Computed values

Q: What does r²SCAN+U give for orthorhombic MnF3 (Pbam, orthorhombic)?
A: The ΔHf is -2.8 eV atom⁻¹.
Experimentally, MnF3 (C2/c) has a formation enthalpy of -261 kcal/mol (298.15 K).